DFT results

compound; symmetry; system; theory; remark; result
Be2Si2As3P; C2; beryllium vacancy; r2SCAN with HSE06 band edges; further charges may be stable; "no. of unpaired electrons for defect charge +2 0.00; no. of unpaired electrons for defect charge 0 0.00; no. of unpaired electrons for defect charge -1 1; no. of unpaired electrons for defect charge -2 0.00"
Sr3MgPtO6; R-3c; platinum vacancy, in the growth environment that most promotes this defect; r2SCAN with HSE06 band edges; -; "charge-state +2 formation energy (E_F at the VB maximum) 5.19 eV; charge-state 0 formation energy (E_F at the VB maximum) 5.68 eV; charge-state -1 formation energy (E_F at the VB maximum) 7.18 eV; charge-state -2 formation energy (E_F at the VB maximum) 8.07 eV; charge-state -3 formation energy (E_F at the VB maximum) 9.34 eV; charge-state -4 formation energy (E_F at the VB maximum) 11.19 eV"
diamond-cubic carbon; -; Be_i migration, charge state +2; HSE; -; three-dimensional diffusion barrier 1.41 eV
KSi2P3; C2/c; silicon vacancy, 4e site, x = 0, y = 0.06, z = 0.25, in the growth limit that most favours the defect; r2SCAN with HSE06 band edges; further charges may be stable; defect formation enthalpy with the Fermi energy at midgap 1.66 eV
Mn5Si2; P41212; (100) face, Mn-terminated, with Si beneath; r²SCAN; -; outward shift δz of outer Mn atoms with respect to mid-slab 0.08 angstrom
PdAuIn2; P-3m1; (10-11) face, In-terminated, with Au beneath; r²SCAN; -; work function φ 4.1 eV
zinc-blende aluminum phosphide; F-43m; antisite phosphorus on the aluminum sublattice; r2SCAN with HSE06 band edges; -; spectral width of the emission at T = 300 K (h⁺ capture, initial q = +1) 0.32 eV
B2 YAu; -; (100) face, terminated by half a plane of Au, with Y beneath; r²SCAN; -; surface energy per unit area 1.2 J m-2
KTaP2O6(P2O7); P212121; Ba on K's site; r2SCAN with HSE06 band edges; further charges may be stable; "donor level (+1/0) above E_v 4.09 eV; donor ionization energy (+1/0) 1.35 eV"
zinc oxide; P63mc; fluorine incorporated on the oxygen sublattice, site at 0 0 0.13, multiplicity 2, Wyckoff letter a; DD-RSH-CAM; -; "donor level (+1/0) above E_v 3.75 eV; donor ionization energy (+1/0) 0.03 eV"
CaV2O4; C2221; (001) surface, ending in CaO over O, from the bulk band edges; HSE; -; electron affinity (EA) 0.7 eV
In6WO12; R-3; tin incorporated on the indium sublattice; r2SCAN with HSE06 band edges; further charges may be stable; spectral width of the emission at T = 300 K (h⁺ capture, initial q = 0) 0.64 eV
calcium metaniobate; C2/m; (001) face, terminated by half a plane of Ca, with O beneath, from the bulk band edges; r²SCAN; -; electron affinity (EA) 1.4 eV
2H-tungsten disulfide; P63/mmc; ruthenium interstitial defect; r2SCAN+rVV10 with HSE06 band edges; -; "no. of unpaired electrons for defect charge +2 0.00; no. of unpaired electrons for defect charge -1 1; no. of unpaired electrons for defect charge -2 0.00"
alpha-Al2O3; R-3c; N on O's site next to Si on Al's site; HSE; another spin is within 0.1 eV; total spin moment for q = +2 0 Bohr magnetons
BiOS; I4/mmm; (112) surface, ending in Bi over S, from the bulk band edges; HSE; -; electron affinity (EA) 3.7 eV
PbF2; Fm-3m; (111) surface, ending in F over Pb, from the bulk band edges; HSE; -; electron affinity (EA) 1.8 eV
monoclinic ZrO2; P21/c; La on Zr's site next to N on O's site; PBE0; the host may rearrange around La_Zr–N_O(+4); transition level (+4/+3) above E_v 1.49 eV
CaY2S4; Pnma; antisite calcium on the yttrium sublattice, Wyckoff 4c, x = 0.39, y = 0.25, z = 0.92; r2SCAN with HSE06 band edges; further charges may be stable; PL FWHM (300 K, electron capture, initial charge 0) 0.47 eV
YCBr; C2/m; -; r2SCAN+rVV10; -; "monolayer strain on release from the crystal 0.0 %; bulk interlayer spacing 9.81 angstrom; shortest interatomic distance between layers 3.86 angstrom"
Ag2CdSiSe4; I-42m; hydrogen interstitial defect, in the growth environment that most promotes this defect; r2SCAN+rVV10 with HSE06 band edges; -; "charge-state +1 formation energy (E_F at the VB maximum) 0.76 eV; charge-state -1 formation energy (E_F at the VB maximum) 2.75 eV"
bixbyite yttrium oxide; -; oxygen-silicon pair (O_i–Si_Y); HSE; the host may rearrange around Si_Y–O_i(0); "metastable donor level (+1/0) above E_v 2.26 eV; metastable donor ionization energy (+1/0) 3.40 eV; metastable acceptor ionization energy (0/-1) 1.32 eV; metastable acceptor level (0/-1) below E_c 4.33 eV"
boron nitride; P-6m2; -; r2SCAN+rVV10; -; "area-normalized exfoliation energy 22.1 meV/Å^2; energy of exfoliation 60 meV atom⁻¹; monolayer ionization potential 6.04 eV; depth of the monolayer conduction band minimum below the vacuum level 0.84 eV"
La2MgO4; Cmce; (111) face, O-terminated, with O and La beneath, from the bulk band edges; r²SCAN; -; VBM depth below vacuum 4.7 eV